DFT results

tetragonal CuAlGeS4 (I-4), hole-type charge carriers
functional: r²SCAN + SOC
Seebeck coefficient α for a doping density of 1e+18/cm³ at 900 K: 864 uV/K
Seebeck coefficient α for a doping density of 1e+19/cm³ at 900 K: 665 uV/K
Seebeck coefficient α for a doping density of 1e+20/cm³ at 900 K: 467 uV/K
Seebeck coefficient α for a doping density of 1e+21/cm³ at 900 K: 268 uV/K

triclinic C12H10Cl2HgN2O4 (P-1), electron transport
functional: HSE06 + SOC
remark: The electrons are so heavy that they may hop rather than move in bands, which the calculation assumes
Seebeck coefficient α for a doping density of 1e+18/cm³ at 900 K: -761 uV/K
Seebeck coefficient α for a doping density of 1e+19/cm³ at 900 K: -563 uV/K
Seebeck coefficient α for a doping density of 1e+20/cm³ at 900 K: -365 uV/K
Seebeck coefficient α for a doping density of 1e+21/cm³ at 900 K: -171 uV/K

rhombohedral RbHoS2 (R-3m), electron transport
functional: r²SCAN + SOC
Seebeck coefficient α for a doping density of 1e+18/cm³ at 900 K: -675 uV/K
Seebeck coefficient α for a doping density of 1e+19/cm³ at 900 K: -477 uV/K
Seebeck coefficient α for a doping density of 1e+20/cm³ at 900 K: -282 uV/K
Seebeck coefficient α for a doping density of 1e+21/cm³ at 900 K: -114 uV/K

Ag2InAlSe4 (I-4), holes
functional: r²SCAN + SOC
remark: The undoped crystal's own electrons and holes change the coefficient by 10 μV/K or more up to 10¹⁸ per cm³ at 900 K, and the second set's often at heavier doping and lower temperature too. Those values hang on the gap, and on giving electrons and holes the same relaxation time. r2SCAN usually makes a gap too narrow. HSE06 gives these bands a gap of 1.57 eV
Seebeck coefficient α for a doping density of 1e+18/cm³ at 900 K: 672 uV/K
Seebeck coefficient α for a doping density of 1e+19/cm³ at 900 K: 557 uV/K
Seebeck coefficient α for a doping density of 1e+20/cm³ at 900 K: 362 uV/K
Seebeck coefficient α for a doping density of 1e+21/cm³ at 900 K: 179 uV/K

Zn2PdO4 (Imma), holes
functional: HSE06 + SOC
Seebeck coefficient α for a doping density of 1e+18/cm³ at 900 K: 723 uV/K
Seebeck coefficient α for a doping density of 1e+19/cm³ at 900 K: 526 uV/K
Seebeck coefficient α for a doping density of 1e+20/cm³ at 900 K: 330 uV/K
Seebeck coefficient α for a doping density of 1e+21/cm³ at 900 K: 154 uV/K

monoclinic AuSb2S2 (P21/m), electron transport
functional: HSE06 + SOC
Seebeck coefficient α for a doping density of 1e+18/cm³ at 900 K: 5 uV/K
Seebeck coefficient α for a doping density of 1e+19/cm³ at 900 K: 5 uV/K
Seebeck coefficient α for a doping density of 1e+20/cm³ at 900 K: 5 uV/K
Seebeck coefficient α for a doping density of 1e+21/cm³ at 900 K: 3 uV/K

B2 ScIr (Pm-3m), hole-type charge carriers
functional: r²SCAN + SOC
remark: The undoped crystal's own electrons and holes change the coefficient by 10 μV/K or more up to 10²⁰ per cm³ at 300 K, up to 10²¹ at 600 K and up to 10²¹ at 900 K, and the second set's often at heavier doping and lower temperature too. Those values, of which some even have their sign reversed, hang on the overlap, and on giving electrons and holes the same relaxation time. HSE06 gives these bands no gap
Seebeck coefficient α for a doping density of 1e+18/cm³ at 900 K: -13 uV/K
Seebeck coefficient α for a doping density of 1e+19/cm³ at 900 K: -12 uV/K
Seebeck coefficient α for a doping density of 1e+20/cm³ at 900 K: -8 uV/K
Seebeck coefficient α for a doping density of 1e+21/cm³ at 900 K: 24 uV/K

orthorhombic Y3TaO7 (Cmcm), hole-type charge carriers
functional: HSE06 + SOC
Seebeck coefficient α for a doping density of 1e+18/cm³ at 900 K: 738 uV/K
Seebeck coefficient α for a doping density of 1e+19/cm³ at 900 K: 539 uV/K
Seebeck coefficient α for a doping density of 1e+20/cm³ at 900 K: 343 uV/K
Seebeck coefficient α for a doping density of 1e+21/cm³ at 900 K: 164 uV/K

tetragonal yttrium oxide fluoride (P4/nmm), electron transport
functional: HSE06 + SOC
Seebeck coefficient α for a doping density of 1e+18/cm³ at 900 K: -705 uV/K
Seebeck coefficient α for a doping density of 1e+19/cm³ at 900 K: -509 uV/K
Seebeck coefficient α for a doping density of 1e+20/cm³ at 900 K: -327 uV/K
Seebeck coefficient α for a doping density of 1e+21/cm³ at 900 K: -192 uV/K

rhombohedral Ca2Pd3Ge (R-3m), hole-type charge carriers
functional: r²SCAN + SOC
remark: The undoped crystal's own electrons and holes change the coefficient by 10 μV/K or more up to 10²¹ per cm³ at 300 K, up to 10²¹ at 600 K and up to 10²¹ at 900 K, and the second set's often at heavier doping and lower temperature too. Those values, of which some even have their sign reversed, hang on the overlap, and on giving electrons and holes the same relaxation time
Seebeck coefficient α for a doping density of 1e+18/cm³ at 900 K: -17 uV/K
Seebeck coefficient α for a doping density of 1e+19/cm³ at 900 K: -17 uV/K
Seebeck coefficient α for a doping density of 1e+20/cm³ at 900 K: -17 uV/K
Seebeck coefficient α for a doping density of 1e+21/cm³ at 900 K: -14 uV/K

monoclinic Cd2Sn2AsP3 (C2), electron transport
functional: HSE06 + SOC
Seebeck coefficient α for a doping density of 1e+18/cm³ at 900 K: -322 uV/K
Seebeck coefficient α for a doping density of 1e+19/cm³ at 900 K: -151 uV/K

Ruddlesden–Popper NaPrTiO4, electron transport
functional: r²SCAN + SOC
Seebeck coefficient α for a doping density of 1e+18/cm³ at 900 K: -661 uV/K
Seebeck coefficient α for a doping density of 1e+19/cm³ at 900 K: -463 uV/K
Seebeck coefficient α for a doping density of 1e+20/cm³ at 900 K: -265 uV/K
Seebeck coefficient α for a doping density of 1e+21/cm³ at 900 K: -80 uV/K

orthorhombic WMoS4 (Cmm2), hole-type charge carriers
functional: HSE06 + SOC
Seebeck coefficient α for a doping density of 1e+18/cm³ at 900 K: 596 uV/K
Seebeck coefficient α for a doping density of 1e+19/cm³ at 900 K: 399 uV/K
Seebeck coefficient α for a doping density of 1e+20/cm³ at 900 K: 210 uV/K
Seebeck coefficient α for a doping density of 1e+21/cm³ at 900 K: 89 uV/K

zinc-blende beryllia, electron transport
functional: r²SCAN + SOC
Seebeck coefficient α for a doping density of 1e+18/cm³ at 900 K: -638 uV/K
Seebeck coefficient α for a doping density of 1e+19/cm³ at 900 K: -441 uV/K
Seebeck coefficient α for a doping density of 1e+20/cm³ at 900 K: -247 uV/K
Seebeck coefficient α for a doping density of 1e+21/cm³ at 900 K: -89 uV/K

rhombohedral Cd4TeSe3 (R3m), hole-type charge carriers
functional: r²SCAN + SOC
remark: The undoped crystal's own electrons and holes change the coefficient by 10 μV/K or more up to 10¹⁹ per cm³ at 600 K and up to 10¹⁹ at 900 K, and the second set's often at heavier doping and lower temperature too. Those values, of which some even have their sign reversed, hang on the gap, and on giving electrons and holes the same relaxation time. r2SCAN usually makes a gap too narrow. HSE06 gives these bands a gap of 0.63 eV
Seebeck coefficient α for a doping density of 1e+18/cm³ at 900 K: -104 uV/K
Seebeck coefficient α for a doping density of 1e+19/cm³ at 900 K: 157 uV/K
Seebeck coefficient α for a doping density of 1e+20/cm³ at 900 K: 137 uV/K

monoclinic Cu2HgGeTeS3 (Cm), electron transport
functional: r²SCAN + SOC
remark: The undoped crystal's own electrons and holes change the coefficient by 10 μV/K or more up to 10¹⁹ per cm³ at 600 K and up to 10¹⁹ at 900 K, and the second set's often at heavier doping and lower temperature too. Those values hang on the gap, and on giving electrons and holes the same relaxation time. r2SCAN usually makes a gap too narrow. HSE06 gives these bands a gap of 0.80 eV
Seebeck coefficient α for a doping density of 1e+18/cm³ at 900 K: -112 uV/K
Seebeck coefficient α for a doping density of 1e+19/cm³ at 900 K: -143 uV/K
Seebeck coefficient α for a doping density of 1e+20/cm³ at 900 K: -129 uV/K